ZrTiSi4 (F222), (110) surface, 4.3 Å film
functional: DFT (PBEsol)
vacuum work function: 3.7 eV

KLaRu2O6 (Amm2, orthorhombic)
functional: DFT (PBE)
calculated gap between the highest occupied and lowest unoccupied levels: 0.000 eV

TiO2 (Pnma, orthorhombic)
functional: DFT (PBEsol)
E_f: -3.1 eV atom⁻¹
experiment: TiO2 (phase not stated): formation enthalpy -939.7 kJ/mol (298.15 K)

(11-20) AgCrS2 surface (R3m, rhombohedral), thickness t = 5.2 Å
functional: vdW-DF-cx
magnetic moment: 0.8 μB per atom